{"formula": "amorphous Al₂O₃ with a surface OH density of 7.2 nm⁻²", "case": "surface Al atom (bonded to 4 O, and to Br of the adsorbate; 1.4 Å below the adsorbate-free surface's top heavy atom) beside reacted SiBr4 (split into Br3HOSi (with OH from the slab, with no bond to the surface) and Br (on Al)), adsorption density 0.90 nm⁻²", "xc": "r2SCAN+rVV10", "remark": "one small patch, and a learned potential made the glass; the surface is metastable, as it has a lower form; other products may be lower", "shortest bond length Al-O [Å]": 1.77, "longest bond length Al-O [Å]": 2.19, "bond length Al-Br (to the adsorbate) [Å]": 2.30}